Calculated properties

With ωB97M-V/SMD//B3LYP-D4, we obtain for the cleavage of the Si–N bond of the silicon nitride cluster model SiF3-N(SiH3)2 by H3PO4 in aqueous solution (no explicit water beyond the model, etchant concentration 1 mol·L⁻¹, associative mechanism) (remark: this method missed its lab check; ωB97M-V's Si-N barriers are far below those from measured etch rates) a Gibbs free energy barrier at 25 °C (largest rise from the reactants or any preceding minimum) of 44.2 kJ mol⁻¹, a lg(k/s⁻¹) per bond from Eyring theory at 25 °C and c(etchant) = 1 mol/L of 5.0 and a log10 k_Eyring (second order, per bond, k in L mol⁻¹ s⁻¹, dilute limit, 25 °C) of 5.0. Calculations on the aqueous cleavage of the Sn-O bond of Sn(OH)2F-OSn(OH)3 (a cluster model of SnO2) by HF2⁻ (3 further explicit waters, etchant at 1 mol/L, an alternative to the lowest path found, a path on which the metal first binds the new group) with ωB97M-V/SMD//B3LYP-D4 (remark: this method missed its lab check; the metal has fewer neighbors than in many solids, so may react far more easily than its film; the metal may hold too few waters; ωB97M-V's barriers on metals are below measured ones; forms with a further bridge, which can be much lower, were left out) yield a Gibbs free energy barrier at 25 °C (largest rise from the reactants or any preceding minimum) of 78.0 kJ mol⁻¹. Calculations on the aqueous cleavage of the Si-C bond of SiF3-CH2OH (a cluster model of a low-k film, as made or after a plasma) by OH⁻ (3 further explicit waters, etchant at 1 mol/L, an alternative to the lowest path found, associative path) with PBE0-D3(BJ)/SMD//B3LYP-D4 (remark: this method missed its lab check) yield a Gibbs free energy barrier at 25 °C (largest rise from the reactants or any preceding minimum) of 137.6 kJ mol⁻¹. Calculations on the aqueous cleavage of the Ge-Si bond of Ge(SiH3)(OH)2-SiH3 (a cluster model of SiGe) by HF (2 further explicit waters, etchant at 1 mol/L, an alternative to the lowest path found, direct path with no adduct) with ωB97M-V/SMD//B3LYP-D4 (remark: this method missed its lab check; ωB97M-V's barriers for Ge and SiGe are far above those from measured etch rates) yield a Gibbs free energy barrier at 25 °C (largest rise from the reactants or any preceding minimum) of 159.9 kJ mol⁻¹. With r2SCAN-D4/SMD//B3LYP-D4, we obtain for Si-Si bond scission of SiH3-SiH3 by water in aqueous solution (silicon cluster model) (direct path (no adduct), 1 extra explicit water, pure water) (remark: this method missed its lab check) a Gibbs free energy barrier at 25 °C (largest rise from the reactants or any preceding minimum) of 149.9 kJ mol⁻¹ and a log10 of the reaction rate per bond in 1/s from the Eyring equation for pure water at 25 °C of -13.5. With PBE0-D3(BJ)/SMD//B3LYP-D4, we obtain for the aqueous cleavage of the Si-H bond of SiH2(NH2)-H (a cluster model of hydrogen-rich nitride or polysilazane) by HF2⁻ (3 further explicit waters, etchant at 1 mol/L, an alternative to the lowest path found, associative path) (remark: this method missed its lab check) a Gibbs free energy barrier at 25 °C (largest rise from the reactants or any preceding minimum) of 66.7 kJ mol⁻¹. With ωB97M-V/C-PCM//B3LYP-D4, we obtain for HF cleavage of the Si-O bond of Si(C2H5)(CH3)2-OSiH3, a cluster model of a silylated oxide or low-k film, in water (explicit solvation by 3 extra waters, 1 molar etchant, direct channel, not via an adduct) (remark: this method missed its lab check) a Gibbs free energy barrier at 25 °C (largest rise from the reactants or any preceding minimum) of 119.5 kJ mol⁻¹ and a lg(k/s⁻¹) per bond from Eyring theory at 25 °C and c(etchant) = 1 mol/L of -8.1. Calculations on the aqueous cleavage of the Si-C bond of SiF3-CH2Si(OH)3 (a cluster model of SiC or SiCO) by HF (3 further explicit waters, etchant at 1 mol/L, associative path) with PBE0-D3(BJ)/SMD//B3LYP-D4 (remark: this method missed its lab check) yield a Gibbs free energy barrier at 25 °C (largest rise from the reactants or any preceding minimum) of 131.5 kJ mol⁻¹ and a lg(k/s⁻¹) per bond from Eyring theory at 25 °C and c(etchant) = 1 mol/L of -10.2. With LC-ωPBE-D3(BJ)/SMD//B3LYP-D4, we obtain for the oxidative attack of HOCl on the Si–Ge bond of the SiH2(GeH3)–GeH3 cluster model of SiGe in water (alternative path (not the lowest found) via multi-step oxidation, 3 extra explicit waters, 1 M etchant) (remark: this method missed its lab check; only the oxidant's O transfer was searched, and its Cl transfer may be much faster; ωB97M-V's barriers for Ge and SiGe are far above those from measured etch rates) a Gibbs free energy barrier at 25 °C (largest rise from the reactants or any preceding minimum) of 134.4 kJ mol⁻¹. With ωB97M-V/SMD//B3LYP-D4, we obtain for rupture of the Si–N linkage of Si(CH3)(OH)2-NHSiH3 (a molecular model of SiCN) on attack by HF together with HCl in water (+3 explicit H2O, [preassociated etchant] = 1 M, direct path, no adduct, not the lowest found) (remark: this method missed its lab check; ωB97M-V's Si-N barriers are far below those from measured etch rates) a Gibbs free energy barrier at 25 °C (largest rise from the reactants or any preceding minimum) of 23.5 kJ mol⁻¹. With LC-ωPBE-D3(BJ)/SMD//B3LYP-D4, we obtain for the aqueous cleavage of the Si-Si bond of Si(SiH3)3-SiH3 (a cluster model of silicon) by water (helped by NH3) (3 further explicit waters, etchant at 1 mol/L, associative path) (remark: this method missed its lab check) a Gibbs free energy barrier at 25 °C (largest rise from the reactants or any preceding minimum) of 121.9 kJ mol⁻¹ and a lg(k/s⁻¹) per bond from Eyring theory at 25 °C and c(etchant) = 1 mol/L of -8.6. With r2SCAN-D4/SMD//B3LYP-D4, we obtain for the aqueous cleavage of the Si-Si bond of Si(SiH3)2(OH)-SiH3 (a cluster model of silicon) by OH⁻ (6 further explicit waters, etchant at 1 mol/L, associative path) (remark: this method missed its lab check) a Gibbs free energy barrier at 25 °C (largest rise from the reactants or any preceding minimum) of 58.0 kJ mol⁻¹ and a lg(k/s⁻¹) per bond from Eyring theory at 25 °C and c(etchant) = 1 mol/L of 2.6. Calculations on Ge–N bond breaking by HF(aq) aided by H3O⁺(aq) at an oxidized germanium nitride surface (cluster model: GeF3-NHGe(OH)3) (3 additional explicit water molecules, 1 M preassociated etchant, alternative associative pathway, not the lowest path found) with PBE0-D3(BJ)/SMD//B3LYP-D4 (remark: this method missed its lab check; rough, as a constrained structure stands in for a saddle) yield a Gibbs free energy barrier at 25 °C (largest rise from the reactants or any preceding minimum) of 43.3 kJ mol⁻¹. Calculations on Zn–S bond cleavage in Zn(OH)(H2O)2-SH (a cluster model of ZnS) by H3PO4 in aqueous solution (3 further explicit waters, etchant at 1 mol/L, a second alternative to the lowest path found, a path on which the metal first binds the new group) with r2SCAN-D4/SMD//B3LYP-D4 (remark: this method missed its lab check; the metal has fewer neighbors than in many solids, so may react far more easily than its film; the metal may hold too few waters; ωB97M-V's barriers on metals are below measured ones) yield a Gibbs free energy barrier at 25 °C (largest rise from the reactants or any preceding minimum) of 55.6 kJ mol⁻¹. With ωB97M-V/SMD//B3LYP-D4, we obtain for the aqueous cleavage of the Si-H bond of Si(OSiH3)(SiH3)2-H (a cluster model of silicon's native oxide) by acid hydrolysis with H3O⁺ (3 extra explicit H2O, [etchant] = 1 M, associative alternative to the lowest pathway found) (remark: this method missed its lab check; a structure keeps a stray imaginary mode; probably too high, as the hydronium must stay beside the bond) a Gibbs free energy barrier at 25 °C (largest rise from the reactants or any preceding minimum) of 129.9 kJ mol⁻¹. Calculations on the oxidative attack of H2O2 on the Si–Ge bond of the Si(GeH3)(OH)2–GeH3 cluster model of SiGe in water (1 further explicit water, etchant at 1 mol/L, an alternative to the lowest path found, one-step oxidation) with ωB97M-V/C-PCM//B3LYP-D4 (remark: this method missed its lab check; ωB97M-V's barriers for Ge and SiGe are far above those from measured etch rates) yield a Gibbs free energy barrier at 25 °C (largest rise from the reactants or any preceding minimum) of 118.9 kJ mol⁻¹. With LC-ωPBE-D3(BJ)/SMD//B3LYP-D4, we obtain for acid hydrolysis of the In–As bond in the InAs cluster model In(OH)2(H2O)-AsH2 by aqueous H3O⁺ (reactants plus 6 explicit H2O, etchant conc. 1 M, hydrolysis route) (remark: this method missed its lab check; the metal has fewer neighbors than in many solids, so may react far more easily than its film; the metal may hold too few waters; ωB97M-V's barriers on metals are below measured ones) a Gibbs free energy barrier at 25 °C (largest rise from the reactants or any preceding minimum) of 74.2 kJ mol⁻¹ and a lg(k/s⁻¹) per bond from Eyring theory at 25 °C and c(etchant) = 1 mol/L of -0.2. Calculations on Ge–Ge bond scission in GeH(GeH3)2-GeH3 (Ge cluster model) by aqueous OH⁻ in the presence of N(CH3)4⁺ (direct reaction with 1 M pre-associated etchant without forming an adduct, 3 extra explicit solvent waters) with LC-ωPBE-D3(BJ)/SMD//B3LYP-D4 (remark: this method missed its lab check; ωB97M-V's barriers for Ge and SiGe are far above those from measured etch rates) yield a Gibbs free energy barrier at 25 °C (largest rise from the reactants or any preceding minimum) of 110.3 kJ mol⁻¹ and a per-bond log10 TST rate (rate in s⁻¹) for 1 M preassociated etchant at T = 25 °C of -6.5. Calculations on the aqueous oxidation of the Si-As bond of SiH2(OH)-AsH2 (a cluster model of arsenic-doped silicon) by peracetic acid (3 further explicit waters, etchant at 1 mol/L, an alternative to the lowest path found, multistep oxidation) with r2SCAN-D4/SMD//B3LYP-D4 (remark: this method missed its lab check) yield a Gibbs free energy barrier at 25 °C (largest rise from the reactants or any preceding minimum) of 59.0 kJ mol⁻¹. Calculations on the splitting of Ge(SiH3)2(OH)-SiH3 (model cluster for SiGe) at its Ge–Si bond by the OH⁻ anion together with the N(CH3)4⁺ cation in aqueous medium (microsolvated by 3 additional H2O, c(preassociated etchant) = 1 mol/L, associative path) with PBE0-D3(BJ)/SMD//B3LYP-D4 (remark: this method missed its lab check; ωB97M-V's barriers for Ge and SiGe are far above those from measured etch rates) yield a Gibbs free energy barrier at 25 °C (largest rise from the reactants or any preceding minimum) of 85.5 kJ mol⁻¹ and a per-bond log10 TST rate (rate in s⁻¹) for 1 M preassociated etchant at T = 25 °C of -2.2. Calculations on acid hydrolysis of the Si–O bond in the SiO2 cluster model SiF3-OSi(OH)3 by aqueous H3O⁺ (explicit solvation by 4 further H2O, 1 mol dm⁻³ etchant, by an associative mechanism) with ωB97M-V/C-PCM//B3LYP-D4 (remark: this method missed its lab check; probably too high, as the hydronium must stay beside the bond) yield a Gibbs free energy barrier at 25 °C (largest rise from the reactants or any preceding minimum) of 67.9 kJ mol⁻¹ and a lg(k/s⁻¹) per bond from Eyring theory at 25 °C and c(etchant) = 1 mol/L of 0.9. Calculations on the aqueous cleavage of the Si-Si bond of SiH(OSiH3)(SiH3)-SiH3 (a cluster model of silicon's native oxide) by acid hydrolysis with H3O⁺ (3 extra explicit H2O, [etchant] = 1 M, associative alternative to the lowest pathway found) with DLPNO-CCSD(T)/CBS//B3LYP-D4 plus ωB97M-V/SMD solvation (remark: this method missed its lab check; probably too high, as the hydronium must stay beside the bond) yield a Gibbs free energy barrier at 25 °C (largest rise from the reactants or any preceding minimum) of 187.1 kJ mol⁻¹. Calculations on Si–O bond cleavage in Si(OH)F2-OSiH3 (a cluster model of SiO2) by HF in aqueous solution (4 extra explicit H2O, [etchant] = 1 M, associative alternative to the lowest pathway found) with LC-ωPBE-D3(BJ)/SMD//B3LYP-D4 (remark: this method missed its lab check) yield a Gibbs free energy barrier at 25 °C (largest rise from the reactants or any preceding minimum) of 44.1 kJ mol⁻¹. With ωB97M-V/C-PCM//B3LYP-D4, we obtain for H3O⁺-mediated Si–N hydrolysis in the SiN_x cluster model Si(OH)3-NHSiH3 in aqueous acid (explicit solvation by 2 further H2O, 1 mol dm⁻³ etchant, by an associative mechanism) (remark: this method missed its lab check; ωB97M-V's Si-N barriers are far below those from measured etch rates) a Gibbs free energy barrier at 25 °C (largest rise from the reactants or any preceding minimum) of 37.4 kJ mol⁻¹ and a lg(k/s⁻¹) per bond from Eyring theory at 25 °C and c(etchant) = 1 mol/L of 6.2. Calculations on the aqueous cleavage of the Ge-Si bond of GeH2-Si on an edge of a ten-atom cage cut from silicon and capped with H, as on a (100) face, with Si elsewhere (a cluster model of SiGe) by water (adduct-free direct route in pure H₂O, 3 explicit waters in addition to the reactants) with ωB97M-V/C-PCM//B3LYP-D4 (remark: this method missed its lab check; rough, as its top isn't a saddle; ωB97M-V's barriers for Ge and SiGe are far above those from measured etch rates) yield a Gibbs free energy barrier at 25 °C (largest rise from the reactants or any preceding minimum) of 189.8 kJ mol⁻¹ and a log10 of the reaction rate per bond in 1/s from the Eyring equation for pure water at 25 °C of -20.5. Calculations on aqueous H2O2 + NH3 oxidation of the Si–H bond of SiH3-H (3 more explicit waters, c(etchant) = 1 mol/L, etchant preassembled, oxidation in multiple steps) with r2SCAN-D4/SMD//B3LYP-D4 (remark: this method missed its lab check) yield a Gibbs free energy barrier at 25 °C (largest rise from the reactants or any preceding minimum) of 65.0 kJ mol⁻¹ and a per-bond log10 TST rate (rate in s⁻¹) for 1 M preassociated etchant at T = 25 °C of 1.4. With r2SCAN-D4/SMD//B3LYP-D4, we obtain for the aqueous cleavage of the Si-Si bond of SiH3-SiH3 (a cluster model of silicon) by OH⁻ (4 further explicit waters, etchant at 1 mol/L, associative path) (remark: this method missed its lab check) a Gibbs free energy barrier at 25 °C (largest rise from the reactants or any preceding minimum) of 50.4 kJ mol⁻¹ and a lg(k/s⁻¹) per bond from Eyring theory at 25 °C and c(etchant) = 1 mol/L of 4.0. With ωB97M-V/SMD//B3LYP-D4, we obtain for the aqueous-phase hydrolysis of the Al-As linkage by water in the Al(OH)2(H2O)-AsH2 cluster representing AlAs (hydrolysis in pure water, 3 additional explicit water molecules) (remark: this method missed its lab check; the metal has fewer neighbors than in many solids, so may react far more easily than its film; the metal may hold too few waters; ωB97M-V's barriers on metals are below measured ones) a Gibbs free energy barrier at 25 °C (largest rise from the reactants or any preceding minimum) of 36.7 kJ mol⁻¹ and a log10 of the reaction rate per bond in 1/s from the Eyring equation for pure water at 25 °C of 6.4. With LC-ωPBE-D3(BJ)/SMD//B3LYP-D4, we obtain for the aqueous cleavage of the Si-Ge bond of SiH2(GeH3)-GeH3 (a cluster model of SiGe) by HF with H3O⁺ (3 further explicit waters, etchant at 1 mol/L, its parts already together, associative path) (remark: this method missed its lab check; ωB97M-V's barriers for Ge and SiGe are far above those from measured etch rates) a Gibbs free energy barrier at 25 °C (largest rise from the reactants or any preceding minimum) of 153.3 kJ mol⁻¹ and a per-bond log10 TST rate (rate in s⁻¹) for 1 M preassociated etchant at T = 25 °C of -14.1. With ωB97M-V/C-PCM//B3LYP-D4, we obtain for the oxidative attack of H2O2 on the In–Sb bond of the InCl2(H2O)–SbH2 cluster model of InSb in water (alternative path (not the lowest found) via multi-step oxidation, 3 extra explicit waters, 1 M etchant) (remark: this method missed its lab check; the vibrations don't confirm a saddle; probably too high, as this functional overestimates saddles with a long O-O bond; the metal has fewer neighbors than in many solids, so may react far more easily than its film; the metal may hold too few waters; ωB97M-V's barriers on metals are below measured ones) a Gibbs free energy barrier at 25 °C (largest rise from the reactants or any preceding minimum) of 118.5 kJ mol⁻¹. Calculations on the H3PO4-assisted hydrolysis of the Si-H bond of Si(OSiH3)2(SiH3)-H in aqueous solution (cluster model of silicon's native oxide) (explicit solvation by 3 further H2O, 1 mol dm⁻³ etchant, by an associative mechanism) with LC-ωPBE-D3(BJ)/SMD//B3LYP-D4 (remark: this method missed its lab check) yield a Gibbs free energy barrier at 25 °C (largest rise from the reactants or any preceding minimum) of 101.0 kJ mol⁻¹ and a lg(k/s⁻¹) per bond from Eyring theory at 25 °C and c(etchant) = 1 mol/L of -4.9. Calculations on the aqueous cleavage of the Si-O bond of SiF-O at a bridgehead of the cage Si(OSiH2O)3SiH (a cluster model of SiO2) by F⁻ (explicit solvation by 3 further H2O, 1 mol dm⁻³ etchant, by an associative mechanism) with ωB97M-V/C-PCM//B3LYP-D4 (remark: this method missed its lab check) yield a Gibbs free energy barrier at 25 °C (largest rise from the reactants or any preceding minimum) of 48.2 kJ mol⁻¹ and a lg(k/s⁻¹) per bond from Eyring theory at 25 °C and c(etchant) = 1 mol/L of 4.4.